Simulation summary

| Formula | Symmetry | Functional | Result |
|---|---|---|---|
| Cm5Re2O12 | C2/m | r2SCAN | Cm spin moment magnitude (with SOC) 6.17 μ_B; magnitude of the Re spin magnetic moment with spin-orbit coupling 0.48 μ_B |
| LaGeI | P-3m1 | r²SCAN+rVV10 | elastic stiffness C11 56.9 GPa; elastic stiffness C12 34.5 GPa; elastic stiffness C13 12.0 GPa; elastic stiffness C33 36.5 GPa; elastic stiffness C44 10.9 GPa; elastic stiffness C14 4.9 GPa |